Calculations on a defect pair of a nitrogen-on-oxygen substitution and a barium-on-hafnium substitution in monoclinic hafnia (charge -1, on the O site with 3 Hf at 2.04 to 2.14 Å, atom: Ba with 8 O at 2.38 to 3.33 Å and 1 N at 2.66 Å, part of the defect) with HSE06 ΔSCF on r2SCAN geometries (remark: such values missed their lab check, which had only other elements) yield a Ba 3d core-level shift with respect to Ba_Hf in the -2 charge state of 1.29 eV.